| compound | space group | system | theory | remark | result |
|---|---|---|---|---|---|
| diamond cubic Si | Fd-3m | B on Si's site next to a vacancy of Si, charge +1, C3v symmetry, local vibrational mode: the only one, 2-fold degenerate | PBEsol at r2SCAN's lattice | - | harmonic frequency calculated in the 64-atom host supercell with one k-point 691 cm^-1 |
| NH2/NH-terminated β-Si3N4(0001) (6.0 NH2 nm⁻², 6.0 NH nm⁻²) | - | band of the rock of NH2 bonded to Si (mixed with the rock of CH3 bonded to Si; one mode per cell) at the reacting site after the step N-H* + SiMe3Cl → N-SiMe3* + HCl, slab model with a cell area of 1.5 nm² | rev-vdW-DF2 | such values missed their lab check in r2SCAN+rVV10; the product may have lower forms | harmonic frequency ω 830 cm^-1 |
| cubic Sc2O3 | - | N-H pair (N_O–H_i), charge 0, C1 symmetry, local vibrational mode: the 2nd highest of 2, a bend or wag of H across its bond to N | RPBE at r2SCAN's lattice | - | harmonic frequency ω 913 cm^-1 |
| fluorinated α-Al2O3(1-102), with 8.2 terminal F and 8.2 bridging F per nm² | - | band of the Al-F stretch of F bonded to Al (the lower in wavenumber of 2 such; 9 modes per cell), slab model with a cell area of 1.2 nm² | rev-vdW-DF2 | such values missed their lab check in r2SCAN+rVV10 | intensity-weighted centroid of the harmonic frequencies 852 cm^-1 |
| hydroxylated (101) face of α-cristobalite SiO2 with 4.9 OH nm⁻² present as single silanols | - | gain peak (mostly the O-H stretch of hydrogen-bonded OH bonded to Si; the highest in wavenumber of 3 such) in the infrared difference spectrum (after less before, reacting groups only, field normal to the surface, 20 cm-1 line width) of the step O-H* + Si(nPr)(OMe)3 → O-Si(nPr)(OMe)2* + MeOH, slab model with a cell area of 1.6 nm² | r2SCAN+rVV10 | such values missed their lab check in r2SCAN+rVV10; the product may have lower forms | harmonic frequency ω 3632 cm^-1 |
| gaseous GeH3⁻ | - | singlet, anion of: germyl radical | ωB97X-D3(BJ) | - | harmonic vibrational frequency of mode 1 of 6 (ascending order) 830 cm^-1; harmonic vibrational frequency of mode 2 of 6 (ascending order) 906 cm^-1; harmonic vibrational frequency of mode 3 of 6 (ascending order) 907 cm^-1; harmonic vibrational frequency of mode 4 of 6 (ascending order) 1800 cm^-1; harmonic vibrational frequency of mode 5 of 6 (ascending order) 1800 cm^-1; harmonic vibrational frequency of mode 6 of 6 (ascending order) 1809 cm^-1 |
| monoclinic HfO2 | - | Si-Sn pair (Si_Hf–Sn_Hf), charge +1, C1 symmetry, local vibrational mode: the 3rd highest of 3, mainly a stretch of O-Si | r²SCAN | its lab check passed, but had no case like this; may lie within the host's longitudinal optical band | harmonic frequency ω 862 cm^-1; harmonic wavenumber for ²⁸Si → ³⁰Si isotopic substitution at the Si atom of the defect 855 cm^-1; harmonic wavenumber after ¹⁶O → ¹⁸O isotopic substitution of one oxygen atom 1.66 Å from the defect's silicon 833 cm^-1 |
| 2H-MoS2 | #194 | H interstitial defect, 2H polytype, at the measured lattice, charge +1, C3v symmetry, local vibrational mode: the highest of 2, mainly a stretch of S-H | PBEsol | - | harmonic frequency ω 2259 cm^-1 |